Calculated properties

Ag2FeO4 (space group Fd-3m) | r²SCAN | shear modulus of elasticity 15 GPa | elastic modulus 43 GPa
(310)-oriented Ca2Cu(PO4)2 surface (space group C2/m) | r2SCAN+U+rVV10 | surface formation energy 0.74 J/m²
Zn2PtO4 (space group P4_122) | r²SCAN | formation energy per atom -1.23 eV per atom
Al4Nb3O14 (space group P3) | r²SCAN | B0 202 GPa